We ran r²SCAN ΔSCF on r²SCAN+rVV10 geometries on a surface Ge atom (bonded to 3 Ge, and to C and Al of the adsorbate; 0.4 Å below the adsorbate-free surface's top heavy atom) beside intact adsorbed AlMe3 on bare Ge(100) in the p(2×2) buckled-dimer reconstruction (θ = 0.78 nm⁻²) (remark: its lab check passed, but had no case like this; a 3p hole stands in for the 3d one; at best metastable, as a reacted form is lower) and found that its binding energy Eb of the germanium 3d5/2 level with respect to the vacuum level of the surface without adsorbates (calibrated to one measured line) is 34.26 eV, its germanium 3d5/2 core-electron binding energy shift (ΔCEBE) from the same level in the substrate is 0.47 eV, its initial-state term of ΔEB(Ge 3d5/2) relative to the substrate line is 0.38 eV and its relaxation contribution to the Ge 3d5/2 chemical shift with respect to the substrate peak is 0.09 eV.